Computed values

DFT-HSE06 gives the sodium promethium plutonium telluride Na2PmPuTe4 (space group P2/m) (remark: 4f levels left out) a calculated band gap of 1.7 eV. DFT-r2SCAN predicts that TiTa2Te4 (space group C2/m) has a resistivity times mean free path along worst axis of 86.2 ×10⁻¹⁶ Ω m². r²SCAN+rVV10 gives NbSeS (space group R3m) a distance to the next valence band of its spin of 0.14 eV. DFT-r2SCAN gives intermetallic CaPd2Au10 (space group Fmmm) a unscreened plasma energy of free electrons of 5.12 eV, a least unscreened plasma energy over polarisations of 4.41 eV, a plasmonic quality −ε1/ε2 at 633 nm of 0.47, a sunlight absorbed by an opaque piece of 35 %, a daylight through a 10 nm film of 32 % and a width of hyperbolic range of 0.00 eV. DFT-r2SCAN gives Sr2PdPt4As3 (space group P-4m2) an electrons per atom (filled shells, As 4p) of 3.7 and a band centre from the Fermi level (filled shells, As 4p) of -4.37 eV. DFT-r2SCAN predicts that Sr3Co2Sn7 (space group Cmmm) has a states at the Fermi level of 0.54 per eV per atom. r²SCAN+rVV10 shifted to the HSE06 gap predicts that C16H12N4O4Zn (space group C2/c) has an onset of direct absorption at 1 per μm of 4.09 eV, a calculated onset above band gap of 0.04 eV, an onset of direct absorption at 10 per μm of 4.59 eV, a direct absorption at 589 nm of 0.00 per μm and an efficiency of an ideal solar cell 0.5 μm thick by direct absorption of 0.0 %. DFT-r2SCAN gives silver subfluoride (Ag2F) (space group P-3m1) a plasma frequency of 4.78 eV, a rms Fermi velocity of 10.8 ×10⁵ m/s, a resistivity times mean free path of 23.5 ×10⁻¹⁶ Ω m², a lowest plasma frequency of 2.27 eV, a highest plasma frequency of 5.63 eV and a resistivity times mean free path along best axis of 17.0 ×10⁻¹⁶ Ω m². DFT-r2SCAN gives intermetallic Hf3Zn (space group Pm-3m) an interband ε2 (3 eV) of 12 and an interband ε2 (5 eV) of 7.8. DFT-r2SCAN predicts that LiAsSe2 (space group P1) has a formation energy of -0.6 eV per atom. r²SCAN shifted to the HSE06 gap predicts that KCu(CO3)F (space group Pmc21) has a refractive index at 589 nm (along a) of 1.72, a refractive index at 589 nm (along b) of 1.66 and a refractive index at 589 nm (along c) of 1.79. DFT-r2SCAN gives Ra3In2O5F2 (space group I4/mmm) a hole mass (in the ab plane) of 0.58 m_e.